Computed values

When silicon at the antimony position in rhombohedral BaRh$_2$Sb (R$\bar{3}$m, #166) (substituted fraction x = 1/8) is calculated with MACE-MPA-0 (machine-learned potential), the ΔE$_{sub}$ is -0.01 eV.
We ran HSE06 on tungsten at the zirconium position in rhombohedral Zr$_3$Mo$_3$N$_4$ (R32, #155) (substituted fraction x = 1/12) and found that its ΔE$_{sub}$ is 2.52 eV.
When Zr substituting for Hf in Hf2CSn (R-3m) (1 in 14) is calculated with optB88-vdW (remark: doubtful: it includes the strain energy of another functional's geometry), the ΔE$_{sub}$ is -0.11 eV.
When rhodium at the cobalt position in cubic Mn$_2$CoAl (F$\bar{4}$3m, #216) (substituted fraction x = 1/8) is calculated with PBEsol (remark: doubtful), the ΔE$_{sub}$ is -0.36 eV.
When selenium at the arsenic position (8-fold site) in rhombohedral KCd$_4$As$_3$ (R$\bar{3}$m, #166) (substituted fraction x = 1/12) is calculated with PBEsol, the ΔE$_{sub}$ is -0.34 eV.
When tellurium at the niobium position in monoclinic Ba$_2$LaNbO$_6$ (C2/m, #12) (substituted fraction x = 1/4) is calculated with r2SCAN+D3(BJ)-ATM, the ΔE$_{sub}$ is 7.16 eV.
We ran r2SCAN on Sb substituting for Ge (9-fold site) in Zr5Ge3 (Fmmm) (1 in 12) and found that its ΔE$_{sub}$ is 0.52 eV.
When indium at the aluminum position in hexagonal TiCu$_3$Al$_2$ (P6$_3$/mmc, #194) (substituted fraction x = 1/12) is calculated with vdW-DF3-opt1 (remark: doubtful: it includes the strain energy of another functional's geometry), the ΔE$_{sub}$ is 0.87 eV.
We ran PBEsol on zinc at the palladium position (10-fold site) in monoclinic Hf$_2$VPd$_2$Ni$_2$As$_4$ (Pm, #6) (substituted fraction x = 1/6) and found that its ΔE$_{sub}$ is 1.40 eV.
When phosphorus at the nitrogen position (3-fold site) in hexagonal BaHf$_3$N$_4$ (P6$_3$/mmc, #194) (substituted fraction x = 1/24) is calculated with mBEEF (remark: doubtful: it includes the strain energy of another functional's geometry), the ΔE$_{sub}$ is 2.23 eV.
When strontium at the barium position in tetragonal BaZn$_2$GeSi (I4mm, #107) (substituted fraction x = 1/5) is calculated with SG4, the ΔE$_{sub}$ is 0.16 eV.
We ran LDA on germanium at the gallium position (site 2 of 2) in rhombohedral Ga$_2$Al$_3$BN$_6$ (R3, #146) (substituted fraction x = 1/8) (remark: doubtful: it includes the strain energy of another functional's geometry) and found that its ΔE$_{sub}$ is 2.96 eV.
We ran r2SCAN on tantalum at the zinc position in 2H-zinc monosulfide (substituted fraction x = 1/18) and found that its ΔE$_{sub}$ is 3.43 eV.
We ran PBEsol on lutetium at the yttrium position (14-fold site) in hexagonal Y$_6$PdIn$_2$ (P$\bar{6}$2m, #189) (substituted fraction x = 1/18) and found that its ΔE$_{sub}$ is 0.02 eV.
We ran MACE-MPA-0+D3(BJ) (machine-learned potential) on Bi substituting for Se (site 1 of 3) in a sheet of Hf2PtS3Se3 (1 in 9) and found that its ΔE$_{sub}$ is 0.93 eV.
We ran PBEsol+D3(BJ) on nitrogen at the carbon position (next to 4 Si) in orthorhombic SnSi$_5$C$_6$ (C222, #21) (substituted fraction x = 1/12) (remark: doubtful: it includes the strain energy of another functional's geometry) and found that its ΔE$_{sub}$ is -1.11 eV.